DFT results

[DFT (r2SCAN)] Gd2Co3Ga9 [Cmcm]: bulk modulus K = 119 GPa
[DFT (r2SCAN)] lithium calcium silicate [I-42m]: high-frequency dielectric constant ε∞ = 2.90, lowest optical phonon frequency ω_opt(Γ) = 192 cm⁻¹, highest optical phonon frequency for q → 0 including the nonanalytic term = 1002 cm⁻¹, average frequency of the IR-active modes = 251 cm⁻¹
[DFT (r2SCAN)] Y2Rh3Ge [R-3m]: bulk modulus K = 148 GPa
[hybrid DFT (HSE06)] Ba3(BO3)P [P63/mmc]: theoretical minimum direct band gap = 2.52 eV
[DFT (r2SCAN)] Li4Ba3Bi4 [Immm]: modulus of elasticity in shear = 22 GPa, Young's modulus E = 54 GPa
[DFT (r2SCAN)] In2GeTe [I-42d]: e-ph coupling parameter for 0.05 doped holes per atom using the r²SCAN functional = 0.315, logarithmic average phonon frequency ω_log at 0.05 holes per atom in r2SCAN = 9.1 meV, anisotropic Tc at a doping of 0.05 holes per atom (r2SCAN) = 0.0 K, r2SCAN superconducting transition temperature at a doping of 0.05 holes per atom = 0.0 K
[DFT (r2SCAN)] Fe3Co4Ge2 [P-3m1]: density ρ = 8.74 g/cc, signed distance to the hull of all other phases (positive above) = 34 meV per atom, cohesive energy of the solid = 4.67 eV/atom, electronic density of states at the Fermi level N(EF) = 0.53 per eV per atom
[r2SCAN+rVV10] Ca2Ni2Cu [Cmce]: middle principal plasma frequency normalised by the highest = 0.79, planar-surface αs = 44 %, visible light transmittance of a film 10 nm thick = 29 %, quasi-static Q_LSPR (−ε1/ε2) at 633 nm = 0.07, R at 633 nm = 52 %, absolute reflectance anisotropy between polarizations at 633 nm = 16 points